With rev-vdW-DF2, we obtain for Ru(cyclo[C(C(CH3)2)CHCHC(CH3)CHCH])(chd) adsorbed on Ru(10-11) (chd: 1,3-cyclohexadiene) (remark: an adsorbate's ring lies on the surface, and has nearly left its metal) an adsorption-induced work function change at a coverage of one adsorbate per 1.59 nm² of -1.21 eV.